MS-PBEl predicts that cubic PdGe in P213, No. 198 (on the lattice of NiGe) has a calculated band gap of 0.00 eV. GW (G0W0@r2SCAN) predicts that orthorhombic KAu2PSe4 in I222, No. 23 (at 3 GPa) has a calculated smallest direct gap of 1.377 eV. hybrid DFT (HSE06) gives trigonal InAl3P4 in P3m1, No. 156 (+4.5% shear strain between [0001] and [1-100]) a calculated band gap of 2.13 eV. HSEsol gives tetragonal Ba4PBiO in I4mm, No. 107 (+0.75% shear strain between [100] and [001]) a calculated band gap of 1.03 eV. DFT (r2SCAN) gives GdSc5TeO12 in P1 a volume of 11.9 Å³ per atom. DFT (r2SCAN) predicts that Bi2O2Te in I4/mmm has a bulk modulus of 80 GPa. PET-MAD-S 1.6 (machine-learned potential) gives rhombohedral Sn9Si in R3m, No. 160 (+2% biaxial strain in the (0001) plane) a volume of 34.8 Å³ per atom. DFT (r2SCAN) predicts that monoclinic HfNb2TiN2 in Pm, No. 6 has a density of 8.979 g/cm³, a mean distance to the nearest neighbour of 2.142 Å, a lattice constant a of 4.919 Å, a lattice constant b of 3.046 Å, a lattice constant c of 5.435 Å and a β of the conventional cell of 91.43 °.